First-principles data

PdPtGeSi in Pm, no. 6, 2 + 2 superlattice
functional: PBE
enthalpy of formation: -0.5 eV atom⁻¹

Cu2ScAlO4 in P-3m1, no. 164, 1 + 1 superlattice
functional: PBEsol
remark: doubtful
directionally averaged hole effective mass (harmonic mean): 1.297 mₑ

Ta2WCo in Fm-3m, no. 225
functional: revTPSS
electronic density of states near the Fermi level (within about 0.4 eV): 0.602 states/eV per atom
spin polarization near E_F: 36.26 %
maximum site-projected spin moment: 1.167 μ_B

antiperovskite Y3AlC
functional: optB88-vdW
enthalpy of formation: -0.5 eV atom⁻¹

HfSn3Se4S4 in R3m, 1 + 1 superlattice
functional: MACE-MPA-0 (machine-learned potential)
volume: 26 A^3/atom

Mg3Zn3SSe5 in Cm, no. 8, 1 + 1 superlattice
functional: PET-OMat-S (machine-learned potential)
volume: 25 A^3/atom

SnSiGe in Pmma, no. 51, 1 + 1 superlattice
functional: PBE
density: 4.625 g cm⁻³
average nearest-neighbor distance ⟨d_NN⟩: 2.503 Å
a-axis length: 12.67 Å
b-axis length: 4.158 Å
c-axis lattice parameter: 5.981 Å
average distance from Si to its 4 nearest neighbors: 2.495 Å

PdPtGe2 in Pmc21
functional: r²SCAN
remark: doubtful: it includes the strain energy of another functional's geometry
enthalpy of formation: -0.5 eV atom⁻¹

Mn6AgZnN2 in P4/mmm, no. 123
functional: PBEsol
electronic density of states near the Fermi level (within about 0.4 eV): 0.890 states/eV per atom
spin polarization near E_F: -11.47 %
maximum site-projected spin moment: 3.193 μ_B

Cu2OS in P-4m2
functional: MACE-MPA-0 (machine-learned potential)
enthalpy of formation: -0.4 eV atom⁻¹

Ga3PAsSb in Cm, no. 8
functional: PBEsol
enthalpy of formation: -0.3 eV atom⁻¹

InGaTe2, free-standing 2D crystal, two layers, turned 180°, Te over In
functional: PBEsol+D3
remark: doubtful
EA: 4.2 eV

CsLu2CAs in P4mm, no. 99
functional: PBEsol
remark: doubtful
directionally averaged hole effective mass (harmonic mean): 0.605 mₑ

AsSI in Pnma
functional: PBE+D3(BJ)
density: 4.907 g cm⁻³
average nearest-neighbor distance ⟨d_NN⟩: 2.508 Å
a-axis length: 8.310 Å
b-axis length: 3.836 Å
c-axis lattice parameter: 9.932 Å
average distance from As to its 3 nearest neighbors: 2.459 Å

H2Cd2O2BrCl in P3m1, 3 + 3 superlattice
functional: PBE
m_e*: 0.29 mₑ

PbCl2, free-standing 2D crystal, two layers, parallel, Cl over Pb
functional: LDA
EA: 4.4 eV